## Co7Cu in P-6m2, hexagonal
SevenNet-l3i5 (machine-learned potential) results
shear modulus (Hill average): 60.98 GPa
Young's modulus (Hill average): 163.6 GPa
elastic constant C11: 264.1 GPa
elastic constant C12: 165.8 GPa
elastic constant C13: 93.21 GPa
elastic constant C33: 314.9 GPa

## GeSi5C6 in P-4m2, tetragonal, in the unit cell of SnSi5C6
PET-MAD-S 1.6 (machine-learned potential) results
shear modulus (Hill average): 162.0 GPa
Young's modulus (Hill average): 366.5 GPa
elastic constant C11: 410.9 GPa
elastic constant C12: -0.70 GPa
elastic constant C13: 87.50 GPa
elastic constant C33: 318.9 GPa

## SrHOBr in C2/m
SevenNet-l3i5 (machine-learned potential) results
shear modulus (Hill average): 9.36 GPa
Young's modulus (Hill average): 25.06 GPa
Poisson's ratio (Hill average): 0.339
longitudinal speed of sound in a polycrystal: 3.287 km/s
transverse speed of sound in a polycrystal: 1.624 km/s
elastic Debye temperature: 194.9 K

## AuAgCs2Te2 in P-6m2, hexagonal
PET-MAD-S 1.6 (machine-learned potential) results
shear modulus (Hill average): 13.98 GPa
Young's modulus (Hill average): 35.45 GPa
elastic constant C11: 62.25 GPa
elastic constant C12: 28.05 GPa
elastic constant C13: 14.11 GPa
elastic constant C33: 24.49 GPa

## ZnMg3Cu4Ag in Fmm2, orthorhombic
PET-MAD-S 1.6 (machine-learned potential) results
shear modulus (Hill average): 28.85 GPa
Young's modulus (Hill average): 77.26 GPa
Poisson's ratio (Hill average): 0.339
longitudinal speed of sound in a polycrystal: 4.353 km/s
transverse speed of sound in a polycrystal: 2.148 km/s
elastic Debye temperature: 292.6 K

## ordered Mg0.75Zn0.25O in Cmmm, orthorhombic
PET-OMat-S (machine-learned potential) results
shear modulus (Hill average): 97.23 GPa
Young's modulus (Hill average): 240.4 GPa
Poisson's ratio (Hill average): 0.236
longitudinal speed of sound in a polycrystal: 8.098 km/s
transverse speed of sound in a polycrystal: 4.760 km/s
elastic Debye temperature: 734.4 K

## TiW3Ta2C6 in P4mm, tetragonal
PET-OMat-S (machine-learned potential) results
shear modulus (Hill average): 164.1 GPa
Young's modulus (Hill average): 420.9 GPa
elastic constant C11: 539.5 GPa
elastic constant C12: 264.9 GPa
elastic constant C13: 187.2 GPa
elastic constant C33: 548.8 GPa

## Al6VTa in Amm2, orthorhombic
PET-OMAD-S (machine-learned potential) results
shear modulus (Hill average): 89.72 GPa
Young's modulus (Hill average): 217.7 GPa
highest zone-centre vibration of the computed cell: 403.6 cm⁻¹
energy relative to the P4/mmm order: -0.124 meV/atom
Poisson's ratio (Hill average): 0.213
longitudinal speed of sound in a polycrystal: 6.731 km/s

## USbS in P4/nmm
MACE-MPA-0 (machine-learned potential) results
shear modulus (Hill average): 50.59 GPa
Young's modulus (Hill average): 123.8 GPa
elastic constant C11: 137.8 GPa
elastic constant C12: 80.11 GPa
elastic constant C13: 23.15 GPa
elastic constant C33: 149.3 GPa

## Ba2Sb2O7 in C2/m, monoclinic
MACE-MPA-0 (machine-learned potential) results
shear modulus (Hill average): 22.36 GPa
Young's modulus (Hill average): 60.30 GPa
Poisson's ratio (Hill average): 0.348
longitudinal speed of sound in a polycrystal: 4.590 km/s
transverse speed of sound in a polycrystal: 2.213 km/s
elastic Debye temperature: 269.2 K

## ordered Cd0.5Zn0.5S0.75Se0.25 in R3m, rhombohedral
PET-MAD-S 1.6+D3(BJ) (machine-learned potential) results
shear modulus (Hill average): 21.08 GPa
Young's modulus (Hill average): 57.02 GPa
elastic constant C11: 96.14 GPa
elastic constant C12: 47.68 GPa
elastic constant C13: 44.12 GPa
elastic constant C33: 116.5 GPa

## Al2HgPo4 in I-4, tetragonal
PET-MAD-S 1.6+D3(BJ) (machine-learned potential) results
shear modulus (Hill average): 13.74 GPa
Young's modulus (Hill average): 35.63 GPa
elastic constant C11: 41.64 GPa
elastic constant C12: 19.78 GPa
elastic constant C13: 25.41 GPa
elastic constant C33: 39.24 GPa

## Al5B2P5As2 in Imm2
MACE-MPA-0 (machine-learned potential) results
shear modulus (Hill average): 39.85 GPa
Young's modulus (Hill average): 104.4 GPa
Poisson's ratio (Hill average): 0.310
Vickers hardness (empirical estimate): 6.017 GPa
longitudinal speed of sound in a polycrystal: 7.052 km/s
transverse speed of sound in a polycrystal: 3.699 km/s

## Y2ScAlN4 in C2/m
DFT-PBEsol results
shear modulus (Hill average): 114.7 GPa
Young's modulus (Hill average): 286.0 GPa
Poisson's ratio (Hill average): 0.247
longitudinal speed of sound in a polycrystal: 8.058 km/s
transverse speed of sound in a polycrystal: 4.670 km/s

## ordered Sr0.5Ca0.5AuGa in P-3m1, trigonal
PET-OMAD-S (machine-learned potential) results
shear modulus (Hill average): 25.95 GPa
Young's modulus (Hill average): 67.62 GPa
elastic constant C11: 118.4 GPa
elastic constant C12: 50.24 GPa
elastic constant C13: 40.50 GPa
elastic constant C33: 57.15 GPa

## ordered ZnS0.4Se0.2Te0.4 in Cm, monoclinic
PET-OMAD-S (machine-learned potential) results
shear modulus (Hill average): 27.26 GPa
Young's modulus (Hill average): 71.02 GPa
Poisson's ratio (Hill average): 0.303
longitudinal speed of sound in a polycrystal: 4.298 km/s
transverse speed of sound in a polycrystal: 2.286 km/s
elastic Debye temperature: 267.1 K

## ScSH in P-6m2, hexagonal
DFT-PBEsol results
shear modulus (Hill average): 93.67 GPa
Young's modulus (Hill average): 221.4 GPa
elastic constant C11: 243.0 GPa
elastic constant C12: 65.57 GPa
elastic constant C13: 42.77 GPa

## B1 indium nitride, in the unit cell of HfN
DFT (r2SCAN) results
shear modulus (Hill average): 145.4 GPa
Young's modulus (Hill average): 373.3 GPa
elastic constant C11: 476.9 GPa
elastic constant C12: 192.0 GPa
elastic constant C44: 147.5 GPa

## AgNiBa6 in P-31c, trigonal
PET-OMat-S (machine-learned potential) results
shear modulus (Hill average): 6.27 GPa
Young's modulus (Hill average): 15.81 GPa
elastic constant C11: 21.88 GPa
elastic constant C12: 7.38 GPa
elastic constant C13: 5.54 GPa
elastic constant C33: 19.03 GPa

## Be2Cd3S3Te2 in I-4m2, tetragonal
PET-OMAD-S (machine-learned potential) results
shear modulus (Hill average): 23.48 GPa
Young's modulus (Hill average): 62.30 GPa
elastic constant C11: 92.83 GPa
elastic constant C12: 32.46 GPa
elastic constant C13: 50.63 GPa
elastic constant C33: 88.48 GPa

## ordered Mg0.5Cd0.5O in P4/mmm, tetragonal
MACE-MPA-0 (machine-learned potential) results
shear modulus (Hill average): 63.56 GPa
Young's modulus (Hill average): 165.2 GPa
elastic constant C11: 233.1 GPa
elastic constant C12: 80.30 GPa
elastic constant C13: 101.7 GPa
elastic constant C33: 204.4 GPa

## aluminum telluride in I4_1md, tetragonal
PET-OMAD-S (machine-learned potential) results
shear modulus (Hill average): 8.46 GPa
Young's modulus (Hill average): 21.77 GPa
elastic constant C11: 45.63 GPa
elastic constant C12: 8.45 GPa
elastic constant C13: 6.08 GPa
elastic constant C33: 26.14 GPa

## Pt3Nb5 in P-4m2, tetragonal
PET-MAD-S 1.6 (machine-learned potential) results
shear modulus (Hill average): 53.76 GPa
Young's modulus (Hill average): 146.6 GPa
elastic constant C11: 309.4 GPa
elastic constant C12: 108.6 GPa
elastic constant C13: 116.5 GPa
elastic constant C33: 305.9 GPa

## Ru7Cr3 in C2/m, monoclinic
SevenNet-0 (machine-learned potential) results
shear modulus (Hill average): 26.10 GPa
Young's modulus (Hill average): 75.62 GPa
Poisson's ratio (Hill average): 0.449
longitudinal speed of sound in a polycrystal: 5.109 km/s
transverse speed of sound in a polycrystal: 1.561 km/s
elastic Debye temperature: 223.0 K